{"formula": "B4MoV2", "sg": "Immm", "xc": "DFT-r2SCAN", "C11 [GPa]": 649, "C12 [GPa]": 161, "C13 [GPa]": 130, "C22 [GPa]": 539, "C23 [GPa]": 168, "C33 [GPa]": 636}
{"formula": "O3SrV", "sg": "P21/m", "xc": "r2SCAN+U", "C44 [GPa]": 36.1, "C55 [GPa]": 29.7, "C66 [GPa]": 76.1, "C15 [GPa]": 11.4, "C25 [GPa]": 0.0, "C35 [GPa]": 23.9}
{"formula": "GeS3Si2Y6", "sg": "C2/m", "xc": "DFT-r2SCAN", "C11 [GPa]": 166, "C12 [GPa]": 33.6, "C13 [GPa]": 26.1, "C22 [GPa]": 126, "C23 [GPa]": 62.0, "C33 [GPa]": 137}
{"formula": "S2SeTeY4", "sg": "P2/m", "xc": "DFT-r2SCAN", "C44 [GPa]": 63.6, "C55 [GPa]": 64.0, "C66 [GPa]": 42.3, "C15 [GPa]": -28.2, "C25 [GPa]": 28.0, "C35 [GPa]": 0.7}
{"formula": "As8Se3", "sg": "R-3m", "xc": "r2SCAN+rVV10", "C11 [GPa]": 126, "C12 [GPa]": 40.3, "C13 [GPa]": 28.2, "C33 [GPa]": 28.2, "C44 [GPa]": 24.6, "C14 [GPa]": -14.6}
{"formula": "NiPt2F8", "sg": "C2/m", "xc": "r2SCAN+U", "C11 [GPa]": 132, "C12 [GPa]": 35.8, "C13 [GPa]": 25.3, "C22 [GPa]": 168, "C23 [GPa]": 36.8, "C33 [GPa]": 124}
{"formula": "C16H23NO8", "sg": "P1", "xc": "r2SCAN+rVV10", "C24 [GPa]": 2.4, "C25 [GPa]": 0.5, "C26 [GPa]": 4.4, "C34 [GPa]": -2.0, "C35 [GPa]": -3.2, "C36 [GPa]": 0.0}
{"formula": "Ba3Ca2N6Si2", "sg": "C2/c", "xc": "DFT-r2SCAN", "C44 [GPa]": 38.2, "C55 [GPa]": 31.3, "C66 [GPa]": 38.9, "C15 [GPa]": 2.8, "C25 [GPa]": -9.2, "C35 [GPa]": 5.8}
{"formula": "Al2Ba2Si3", "sg": "C2/m", "xc": "DFT-r2SCAN", "C11 [GPa]": 102, "C12 [GPa]": 19.3, "C13 [GPa]": 24.9, "C22 [GPa]": 83.6, "C23 [GPa]": 34.9, "C33 [GPa]": 84.1}
{"formula": "CaLa2O6Pd", "sg": "P21/c", "xc": "DFT-r2SCAN", "C46 [GPa]": 5.8}
{"formula": "Sc4MgGa3", "sg": "R-3m", "xc": "DFT-r2SCAN", "C11 [GPa]": 157, "C12 [GPa]": 50.0, "C13 [GPa]": 23.3, "C33 [GPa]": 172, "C44 [GPa]": 32.0, "C14 [GPa]": -21.8}
{"formula": "Ag2AlAu8", "sg": "C2/m", "xc": "DFT-r2SCAN", "C46 [GPa]": 2.2}
{"formula": "AlInS2", "sg": "C2/m", "xc": "r2SCAN+rVV10", "C11 [GPa]": 41.0, "C12 [GPa]": 20.4, "C13 [GPa]": 10.5, "C22 [GPa]": 102, "C23 [GPa]": 14.4, "C33 [GPa]": 78.2}
{"formula": "Au3La2Si", "sg": "Fmmm", "xc": "DFT-r2SCAN", "C44 [GPa]": 29.5, "C55 [GPa]": 26.9, "C66 [GPa]": 22.8}
{"formula": "Sr2GeO4", "sg": "Pna21", "xc": "DFT-r2SCAN", "C11 [GPa]": 164, "C12 [GPa]": 43.2, "C13 [GPa]": 47.9, "C22 [GPa]": 140, "C23 [GPa]": 61.1, "C33 [GPa]": 153}
{"formula": "IrO6Sr3", "sg": "P1", "xc": "DFT-r2SCAN", "C11 [GPa]": 162, "C12 [GPa]": 85.2, "C13 [GPa]": 73.3, "C22 [GPa]": 140, "C23 [GPa]": 69.9, "C33 [GPa]": 169}